Calculated properties

We ran r²SCAN on orthorhombic Cl₂HLi (Pnnm) and found that its ΔH_f is -1.31 eV atom⁻¹. When monoclinic GeO₁₀UV₂ (C2/c) is calculated with r²SCAN, the static ε_r is 20.8. We ran r²SCAN on Hf2PdGe2 (I4/mmm) and found that its ΔH_f is -0.27 eV atom⁻¹. We ran HSE06 on tetragonal Bi₂O₄TeTh (P4/mmm) and found that its theoretical smallest valence-to-conduction band separation at the same k-point is 1.27 eV.